Calculated properties

| Formula | Case | Functional | Remark | Lower bound on the transition state's imaginary frequency [cm-1] |
|---|---|---|---|---|
| α-cristobalite SiO2(101) with a single-silanol surface concentration of 4.9 × 10¹⁴ cm⁻² | reaction O-Pd(acac)* + H2 → O-PdH* + Hacac (co-reactant's ligand exchange; following O-H* + Pd(acac)2 → O-Pd(acac)* + Hacac; the grafted Pd is bonded to one O and one OH of the surface), 1.63 nm² cell | r2SCAN+rVV10 | so low a frequency is only rough | 153 |